{"compound": "SrGa2Al4", "space_group": "Cmmm", "method": "r²SCAN", "permittivity at 633 nm (ε1)": -7.1, "permittivity at 633 nm (ε2)": 32}
{"compound": "BaSrAuAl", "space_group": "R3m", "method": "r2SCAN+rVV10", "field gradient Vzz (Ba) [×10²¹ V/m²]": -5.02, "field gradient's asymmetry (Ba)": 0.00, "quadrupole coupling size (Ba) [MHz]": 28.6, "highest NQR line (Ba) [MHz]": 14.3, "field gradient Vzz (Sr) [×10²¹ V/m²]": 0.79, "field gradient's asymmetry (Sr)": 0.00}
{"compound": "Tl4SmY3S8", "space_group": "R-3m", "method": "r2SCAN+rVV10", "mean electron mass [m_e]": 0.94}
{"compound": "Na3LiTh2S6", "space_group": "C2/m", "method": "r²SCAN", "distance to the next valence band [eV]": 0.00}
{"compound": "Na4MnO4", "space_group": "P-1", "method": "r2SCAN+U", "mean Bader charge (Na) [e]": 0.86, "mean Bader charge (Mn) [e]": 1.80, "mean Bader charge (O) [e]": -1.31}
{"compound": "Ba2AuAl3", "space_group": "Fmmm", "method": "r²SCAN", "reflectance (450 nm) [%]": 37, "reflectance (550 nm) [%]": 40, "reflectance (633 nm) [%]": 61, "reflectance (650 nm) [%]": 63}
{"compound": "LiAgNpO5", "space_group": "C2/c", "method": "r2SCAN shifted to the HSE06 gap", "refractive index at long wavelengths": 2.57, "electronic permittivity": 6.63, "refractive index at 589 nm": 1.73, "birefringence at long wavelengths": 0.639, "birefringence at 589 nm": 0.901, "onset of direct absorption at 1 per μm [eV]": 1.49}
{"compound": "Ba2Ir2Ga5", "space_group": "P4/mmm", "method": "r²SCAN", "width of hyperbolic range [eV]": 0.00, "mean interband ε2 from 800 to 2500 nm": 6.2}
{"compound": "C20H17NO8S2", "space_group": "P1", "method": "HSE", "calculated least direct gap [eV]": 3.68, "calculated band gap with spin-orbit coupling [eV]": 3.64}
{"compound": "RbCuMgTe2", "space_group": "Cmme", "method": "HSE", "calculated least direct gap [eV]": 3.11, "calculated band gap with spin-orbit coupling [eV]": 2.82, "calculated least direct gap with spin-orbit coupling [eV]": 2.98}
{"compound": "TiTa5Pt2", "space_group": "P-4m2", "method": "r²SCAN", "states at Fermi level with spin-orbit coupling [per eV per atom]": 0.70, "cohesive energy with spin-orbit coupling [eV/atom]": 7.11}
{"compound": "KCdAs", "space_group": "P4/nmm", "method": "r2SCAN+rVV10", "field gradient Vzz (As) [×10²¹ V/m²]": 1.57, "field gradient's asymmetry (As)": 0.00, "quadrupole coupling size (As) [MHz]": 11.8, "highest NQR line (As) [MHz]": 5.92}
{"compound": "Tl4Dy3ErS8", "space_group": "R-3m", "method": "HSE", "remark": "4f levels left out", "calculated band gap [eV]": 2.00}
{"compound": "Zr3TlS", "space_group": "Cmcm", "method": "r²SCAN", "absorption of a small sphere in water (400 to 700 nm) [μm²/μm³]": 15, "absorption of a small sphere in water (700 to 1350 nm) [μm²/μm³]": 5.2}
{"compound": "MgAl2Ge2", "space_group": "P-3m1", "method": "r²SCAN", "bulk modulus [GPa]": 67}
{"compound": "LuNpO4", "space_group": "P4/mmm", "method": "r2SCAN+U", "magnetisation [T]": 0.32}
{"compound": "Ba2RhPtIn4", "space_group": "Amm2", "method": "r²SCAN", "energy of formation [eV/atom]": -0.69}
{"compound": "WMnRhIr", "space_group": "Pmmm", "method": "r²SCAN", "permittivity at 633 nm (ε1)": 15, "permittivity at 633 nm (ε2)": 44}
{"compound": "Sr2AuZn", "space_group": "Amm2", "method": "r²SCAN", "absorption of a small sphere in water (400 to 700 nm) [μm²/μm³]": 43, "absorption of a small sphere in water (700 to 1350 nm) [μm²/μm³]": 5.4}
{"compound": "PbSe2O5", "space_group": "P2_1/c", "method": "r2SCAN shifted to the HSE06 gap", "onset of direct absorption at 1 per μm [eV]": 4.59, "calculated onset above band gap [eV]": 0.05, "onset of direct absorption at 10 per μm [eV]": 4.72, "direct absorption at 589 nm [per μm]": 0.00, "efficiency of an ideal solar cell 0.5 μm thick by direct absorption [%]": 0.0}
{"compound": "type-II clathrate Ge", "method": "r²SCAN", "energy of formation [eV/atom]": 0.04}
{"compound": "CdMnBr4", "space_group": "P2/m", "method": "HSE", "sizes of the largest moments within atomic spheres (Mn) [μB]": 4.58}
{"compound": "ZnIn2Ga6", "space_group": "P2/m", "method": "r²SCAN", "bulk modulus [GPa]": 55}
{"compound": "FeRuIrGa", "space_group": "F-43m", "method": "r²SCAN", "states at the Fermi level per eV per atom of its element (Fe 3d)": 0.18, "states at the Fermi level per eV per atom of its element (Ru 4d)": 0.70, "states at the Fermi level per eV per atom of its element (Ir 5d)": 0.41, "states at the Fermi level per eV per atom of its element (Ga 4s)": 0.016, "states at the Fermi level per eV per atom of its element (Ga 4p)": 0.076}
{"compound": "Ca3IrIn", "space_group": "Fmmm", "method": "r²SCAN", "shear modulus [GPa]": 14.5, "Young's modulus [GPa]": 39.3, "Poisson ratio": 0.35, "density [g/cm³]": 5.32, "hydrostatic bulk modulus [GPa]": 44.8, "universal anisotropy index": 1.6}
{"compound": "Ti5IrPt4", "space_group": "P4/mmm", "method": "r²SCAN", "nearest neighbours (Ti–Ir) [Å]": 2.69, "nearest neighbours (Ti–Pt) [Å]": 2.78}
{"compound": "YZnAl2", "space_group": "Cmcm", "method": "r²SCAN", "elastic constant (C11) [GPa]": 144, "elastic constant (C12) [GPa]": 52.5, "elastic constant (C13) [GPa]": 42.6, "elastic constant (C22) [GPa]": 173, "elastic constant (C23) [GPa]": 28.5, "elastic constant (C33) [GPa]": 186}
{"compound": "K2ZrW3O12", "space_group": "R-3m", "method": "r2SCAN shifted to the HSE06 gap", "refractive index at long wavelengths": 2.10, "electronic permittivity": 4.40, "refractive index at 589 nm": 2.19, "birefringence at long wavelengths": 0.043, "birefringence at 589 nm": 0.042, "Abbe number": 17}
{"compound": "Ba3CaO4", "space_group": "Amm2", "method": "r²SCAN", "electrons per atom (filled shells, Ba 5p)": 6.0, "band centre from the valence band top (filled shells, Ba 5p) [eV]": -10.96, "electrons per atom (filled shells, O 2p)": 5.4, "band centre from the valence band top (filled shells, O 2p) [eV]": -1.19}
{"compound": "Ca(ClO2)2", "space_group": "Ccce", "method": "r2SCAN + spin-orbit coupling", "valence spin splitting [meV]": 0.00, "valence spin splitting coefficient α [eV Å]": 0.00, "conduction spin splitting [meV]": 0.00, "conduction spin splitting coefficient α [eV Å]": 0.00}
{"compound": "RbSr2AtO6", "space_group": "R-3", "method": "r²SCAN", "volume [Å³/atom]": 17.7}
{"compound": "Li3TbDy2S6", "space_group": "C2/m", "method": "r²SCAN", "nearest neighbours (Li–S) [Å]": 2.72, "nearest neighbours (Dy–S) [Å]": 2.73, "nearest neighbours (Tb–S) [Å]": 2.74}